Simulation summary

Crystal	Space group	System	Method	Remark	Result
C interstitial at the coincidence interface between tetragonal MoSi2(110) and Ta-terminated TaN(0001) (WC structure)	-	site of lowest segregation energy, one solute atom per 0.71 nm², near-coincidence match of 4:9 surface cells, in-plane rotation 0.1°, misfit accommodated by straining TaN 2.8% and 2.5%	r2SCAN	an idealized interface, with no sites tried inside the TaN	shortest C-Si distance from the solute 1.94 Å; shortest C-Ta distance from the solute 2.04 Å; shortest C-Mo distance from the solute 2.09 Å; Bader charge of the C solute -2.00 e; Voronoi volume of the C solute 10.1 Å³
pristine AlN(10-10)	-	F atom (bonded to W; F-W 1.82 Å; one of 2 alike) of intact adsorbed WF6, adsorption density 1.08 nm⁻²	r2SCAN+rVV10	partly dissociated, with a bond stretched by over 18%; at best metastable, as a reacted form is lower	height above the adsorbate-free surface's top heavy atom 2.6 Å
gallium phosphide	-	Ga-site vacancy neighboring Ge replacing Ga (VGa–GeGa), ground-state configuration along the migration path	r2SCAN	not checked against measurements	relaxation volume (charge -2, Fermi level at the valence band top) -12.9 Å³; relaxation volume (charge -2, Fermi level at the conduction band bottom) -6.7 Å³
an extra Pd atom in amorphous Ti42C17N41	-	relaxed from the largest voids, mean over sites	r2SCAN	a learned potential made the glass	Bader charge of Pd (at the easiest hop's saddle) 0.00 e; Bader volume of Pd (at the easiest hop's saddle) 18.2 Å³; magnetic moment of Pd (at the easiest hop's saddle) 0.0 μB; distance from Pd to its nearest atom (at the easiest hop's saddle) 2.07 Å
orthorhombic yttrium fluoride	-	Sn replacing Y (SnY)	G0W0@r2SCAN + r2SCAN relaxation energies	the carriers may be the host's own; a charge may not be stable; the host's gap may be too narrow; not converged with the cell's size; not checked against measurements	transition level above valence band (-1/-2) 10.81 eV; transition level above valence band (-2/-3) 10.67 eV
Ag at the coincidence interface of Cu(111) with N-terminated WC-type TaN(0001)	-	substituting on the most compressed Cu site, one solute atom per 0.66 nm², matched at 4:3 surface cells, rotated by 30°, TaN strained by -0.6% and -0.6%	r2SCAN	not checked against measurements; an idealized interface, with no sites tried inside the TaN	segregation energy from a substitutional site in bulk Cu (negative if bound) 0.50 eV
a-InGaZnO (In:Ga:Zn = 1:1:2)	-	In atom (bonded to 6 O; 3.34 Å from the defect) at an O vacancy holding one H (charge +1; as H on metal; the missing O was bonded to 1 In, 1 Ga and 2 Zn; nearest metals Zn at 1.9 Å, Ga at 1.9 Å, In at 2.2 Å, Zn at 2.4 Å and In at 3.4 Å)	HSE06 on r2SCAN geometries	such values missed their lab check, which had only other elements; a learned potential made the glass; the sign means little, as η is near 1	quadrupole coupling C_Q of ¹¹⁵In 374 MHz
O2 interstitial in amorphous InGaZnO4 with a low mass density of 5.24 g cm⁻³	-	q = 0, molecular O2 (S = 1), no metal–O bonds	r2SCAN	a learned potential made the glass	O-O bond length 1.207 Å; highest harmonic wavenumber of the defect's atoms, with the host held 1602 cm-1; mean Bader charge of that O -0.02 e
reaction Co(NO)* → Co* + NO* on Co/Si-terminated CoSi(100) precovered with 15.4 Si per nm²	-	1.17 nm² surface supercell	harmonic transition-state theory on rev-vdW-DF2	this method missed its lab check on clean surfaces' barriers; the surface itself rearranges; the layer rearranges into a higher form than its reference, and a lower one may exist; the program warned about an electronic state	log10 of the backward rate constant in s⁻¹ (300 °C, per site at unit coverages) -1.9
ferroelectric orthorhombic hafnium oxide	-	H in an interstitial position neighboring F replacing O (H_{i}–F_{O}), charge 0, at a 3-fold site of O, C1 symmetry, local vibrational mode: the 2nd highest of 3	r2SCAN	-	isotope shift of the harmonic wavenumber (D in place of the defect's H) -339.1 cm-1; harmonic H/D wavenumber ratio (D in place of the defect's H) 1.372
bare Co(0001)	-	reacted BCl3 (split into BCl (on Co) and 2 × Cl (on Co)), coverage 1.19 per nm²	r2SCAN on r2SCAN+rVV10 geometries	other products may be lower	work function with the adsorbate 5.02 eV
β-Si3N4(0001) with 6.0 × 10¹⁴ cm⁻² OH and 6.0 × 10¹⁴ cm⁻² NH	-	reaction N-H* + MoOF4 → N-MoOF3* + HF, 1.50 nm² surface unit cell	HSE06-D3(BJ)//r2SCAN+rVV10	r2SCAN+rVV10 missed its lab check on barriers; a lower path may exist; the slab has a lower form	transition-state energy (relative to the separated reactants) 1.30 eV
perovskite CaTiO3 with 1 substitutional Ca_Ti and 1 V_O in 8 formula units	-	relaxed to zero stress, lowest-energy configuration sampled, SG P1	PBEsol	not checked against measurements	lowest zone-center optical phonon (39-atom cell, no LO-TO splitting) 58 cm-1; highest zone-center optical phonon (39-atom cell, no LO-TO splitting) 841 cm-1
S-adsorbed Ru(0001) (θ = 5.3 S/nm², initially adsorbate-free surface)	-	surface unit cell of 0.76 nm²	r2SCAN+rVV10	-	mean Bader charge (added S bonded to 3 Ru, in an fcc hollow) -0.47 e; mean S-Ru bond length (added S bonded to 3 Ru, in an fcc hollow) 2.321 Å
O at an interstitial site in amorphous In-Zn oxide (In:Zn = 5:1 at. ratio)	-	at a site where it rests at charge 0 as a peroxide ion, with O bonded to In at 2.19 Å, In at 2.26 Å, In at 2.37 Å, and O bonded to In at 2.18 Å, Zn at 2.20 Å, In at 2.23 Å, Fermi level at the conduction band minimum, against ½O2	r2SCAN	a learned potential made the glass; not checked against measurements, and a related check on crystals missed; a single hole may be bound too weakly; one site in one model; a lower form of another sort isn't counted	formation energy (charge -1) 0.35 eV
silicon	-	F in an interstitial position neighboring substitutional As (F_{i}–As_{Si}), charge +1, spin 1/2, about Cs symmetry, nucleus: Si with 4 Si at 2.35 to 2.36 Å, 4.4 Å from the atom with the most spin	PBEsol on HSE06 geometries	this charge is never the stable one; probably depends on the cell's size	net spin on the atom (in its Voronoi cell) 0.004 electrons
nickel monoaluminide	Pm-3m	free-standing 0.61 nm thick (110) film, 3 layers of atoms, upper face decorated with ordered oxygen adatoms at an areal density of 8.6 nm⁻²	PBEsol on rescaled r2SCAN geometries	this method missed its lab check on elements' work functions	work function (mean of the top and bottom faces) 5.25 eV
reaction Al(N(CH3)2)2I* → Al(N(CH3)2)I* + N(CH3)2* on Al-terminated θ-CuAl2(001)	-	-	harmonic transition-state theory on RPBE//rev-vdW-DF2	-	log10 of the forward rate constant in s⁻¹ (200 °C) 6.6; log10 of the forward rate constant in s⁻¹ (300 °C) 7.8; log10 of the forward rate constant in s⁻¹ (400 °C) 8.7; log10 of the backward rate constant in s⁻¹ (300 °C, per site at unit coverages) 6.7; log10 of the reaction probability per collision from the gas (300 °C) -1.5
amorphous In-Ga-Zn oxide (In:Ga:Zn = 1:2:1)	-	In atom (neighbours O at 2.08, 2.08, 2.09, 2.16 and 2.27 Å; nearest metal Zn at 2.96 Å; 4.05 Å from the defect) at interstitial H (charge 0; as H on metal; nearest metals Zn at 1.8 Å, Ga at 2.5 Å, Ga at 2.9 Å, Ga at 3.0 Å and Ga at 3.1 Å)	r2SCAN	a learned potential made the glass; this method's Ga and In couplings were 30 to 70% too small in two measured radicals; the isotropic part lacks core polarization; this form is never the stable one in HSE06	isotropic ¹¹⁵In hyperfine coupling -18.4 MHz; principal ¹¹⁵In hyperfine value (smallest in size) -17.8 MHz; principal ¹¹⁵In hyperfine value (middle in size) -18.5 MHz; principal ¹¹⁵In hyperfine value (largest in size) -19.0 MHz
RuO2(110), bare before modification, with each of 3.4 O per nm² replaced by 2 Cl	-	reaction O(surface) + Cl2(g) → 2 Cl(surface) + 1/2 O2(g), surface unit cell of 1.18 nm²	rev-vdW-DF2//r2SCAN+rVV10	not checked against measurements; its electronic state is in doubt	mean reaction energy (from zero up to this coverage) -1.41 eV
indium phosphide	-	H in an interstitial position (H_{i}), charge state +1, free-carrier scattering neglected, defect concentration 1 × 10²⁰ cm⁻³	PBEsol (partly with r2SCAN force constants) + T-matrix and Boltzmann transport	the same calculation in r2SCAN missed its lab check on dopants that give free carriers; the defect's scattering is probably a little low; rough, as an atom is too loosely held to be harmonic	mean phonon-defect scattering rate from the force-constant change alone (0.5 THz) 0.54 ns⁻¹; mean phonon-defect scattering rate from the force-constant change alone (1 THz) 64 ns⁻¹; mean phonon-defect scattering rate from the force-constant change alone (1.5 THz) 50 ns⁻¹; mean phonon-defect scattering rate from the force-constant change alone (2 THz) 39 ns⁻¹; mean phonon-defect scattering rate from the force-constant change alone (3 THz) 9.2 ns⁻¹
hexagonal La2O3(0001) hydroxylated to 10.0 OH groups/nm²	-	surface O atom (bonded to 2 La, and to Zr of the adsorbate; level with the adsorbate-free surface's top heavy atom) beside the adsorbed product of the step O-H* + ZrCp(NMe2)3 → O-Zr(C5H5)(NMe2)2* + HNMe2, adsorption density 0.83 nm⁻²	PBEsol ΔSCF on r2SCAN+rVV10 geometries	its lab check passed, but had no case like this; one of several forms of this termination; the surface is metastable, as it has a lower form; the product may have lower forms; a little less sure, as it converged slowly	core-level O 1s binding energy (from the vacuum level of the adsorbate-free surface, calibrated to one measured line) 532.88 eV
tungsten carbide	P-6m2	randomly placed Si atoms on W sites, c = 2.9/100 per lattice site, or 6% relative to W sites only	PBEsol	-	density 15.1 g/cm³; volume change from the perfect crystal with as many sites (uncertain by 0.5 points or more) -0.5 %
F-43m GaAs containing 3.4×10²⁰ cm⁻³ of Mg_Ga defects (1.56% of Ga sites)	-	periodically repeated neutral dopants, lattice constants fixed at the undoped r2SCAN values, no SOC	LAK on r2SCAN geometries	not checked against measurements	energy of the conduction valley at L relative to the band edge (undoped host) 0.271 eV; change on doping in the energy of the conduction valley at L relative to the band edge -0.001 eV